Simulation summary

* Sn substituting for Ru at the Σ5 (310)[001] symmetric tilt grain boundary in RuAl with the CsCl structure, Γ = 1/0.84 atoms/nm²: r²SCAN (remark: not checked against measurements) ΔE_seg for the lowest-energy segregation site, bulk RuAl substitutional reference (negative = attractive) -0.97 eV